DFT results

AlN(0001), with three F for every four top Al atoms, surface Al atom (bonded to 3 N and F; 1.8 Å below the adsorbate-free surface's top heavy atom) beside reacted AlCl3 (split into AlCl2 (on Al and F) and Cl (on Al)), coverage 1.00 per nm² by r2SCAN+rVV10 (remark: the slab has an unscreened polarization field; other products may be lower) -> distance from Al to its nearest bonded N neighbour 1.86 Å, longest Al–N bond 1.91 Å, bond distance R(Al–F) 1.93 Å